α-quartz silicon dioxide (space group #154), P substitutional on O, total spin moment of 1 μB in the 0 charge state and 0 μB in the -1 charge state by HSE06 (remark: such values missed their lab check) -> emission linewidth at 0 K for electron capture by the 0 charge state 0.61 eV, FWHM at 0 K of the luminescence from hole capture by a centre of charge -1 0.62 eV
monoclinic hafnia (space group #14), Zr substitutional on Hf neighboring an O vacancy defect, O site surrounded by 3 Hf atoms averaging 2.08 Å away, m_tot(q = +2) = 0 μB, m_tot(q = +1) = 1 μB by HISS (remark: such values missed their lab check) -> emission linewidth at 0 K for electron capture by the +2 charge state 0.52 eV
β-silicon nitride, P substitutional on N, N site surrounded by 3 Si atoms averaging 1.74 Å away, m_tot(q = 0) = 0 μB, m_tot(q = -1) = 1 μB by DD-r2SCAN (remark: one charge is never the lowest (negative U); such values missed their lab check) -> FWHM at 0 K of the luminescence from hole capture by a centre of charge -1 0.81 eV
4H-silicon carbide, W interstitial, total spin moment of 1 μB in the +1 charge state and 0 μB in the 0 charge state by HSE06 (remark: such values missed their lab check) -> emission linewidth at 0 K for electron capture by the +1 charge state 0.34 eV, FWHM at 0 K of the luminescence from hole capture by a centre of charge 0 0.37 eV
β-gallium(III) oxide (space group #12), O vacancy defect neighboring a H interstitial, O site type: 3 × Ga at mean 1.91 Å, spin polarization 1 μB at q = +2 and 0 μB at q = +1, metastable minimum used for q = +1 by r2SCAN (remark: one charge is never the lowest (negative U); the pair isn't bound at some charges; such values missed their lab check) -> emission linewidth at 0 K for electron capture by the +2 charge state 0.46 eV
monoclinic zirconium dioxide (space group #14), Te substitutional on O, O site type: 4 × Zr at mean 2.21 Å, spin polarization 1 μB at q = +3 and 0 μB at q = +2, metastable minimum used for q = +2 by DD-r2SCAN (remark: it has rearranged away from the named sites; one charge is never the lowest (negative U); such values missed their lab check) -> emission linewidth at 0 K for electron capture by the +3 charge state 0.55 eV
IGZO (space group #10), Tc substitutional on Ga, ordered cations, spin moment of 3 μB in the +1 charge state and 4 μB in the 0 charge state by DD-r2SCAN (remark: such values missed their lab check) -> FWHM at 0 K of the luminescence from hole capture by a centre of charge 0 0.53 eV
gallium(III) nitride, Ru substitutional on Ga, total magnetization (μB): 3 for q = 0, 4 for q = -1, metastable minimum for q = 0 by r2SCAN (remark: a lower electronic state was found; the spin is unsure; such values missed their lab check) -> FWHM at 0 K of the luminescence from hole capture by a centre of charge -1 0.32 eV